First-principles data

crystal & method & remark & work function of the separated electrode [eV] & W_sep (unrelaxed) [J m⁻²] \\
\hline
ZrO2/Co3Cd interface & r2SCAN meta-GGA & a learned potential made the glass & 3.99 & 0.975 \\
ZrO2/Au3Hf interface & r2SCAN meta-GGA & a learned potential made the glass & 4.07 & 2.20 \\
HfO2/TiZn interface & r2SCAN meta-GGA & a learned potential made the glass & 3.63 & 2.62 \\
Al on amorphous HfO2 & r2SCAN meta-GGA & a learned potential made the glass & 4.15 & 2.01 \\
PbSn on amorphous ZrO2 & r2SCAN meta-GGA & a learned potential made the glass & 4.04 & 0.321 \\
Al3In on amorphous ZrO2 & r2SCAN meta-GGA & a learned potential made the glass & 4.11 & 1.90 \\
HfO2/Hf3Bi interface & r2SCAN meta-GGA & a learned potential made the glass & 3.55 & 2.32 \\
NbRh on amorphous Al2O3 & r2SCAN meta-GGA & a learned potential made the glass & 4.07 & 2.04 \\
HfO2/CdNi interface & r2SCAN meta-GGA & a learned potential made the glass & 3.93 & 0.696 \\
Hf on amorphous ZrO2 & r2SCAN meta-GGA & a learned potential made the glass & 3.54 & 4.61 \\
ZrO2/Ir3Si interface & r2SCAN meta-GGA & a learned potential made the glass & 4.97 & 1.95 \\
Al2O3/Ni3Ti interface & r2SCAN meta-GGA & a learned potential made the glass & 4.01 & 2.02 \\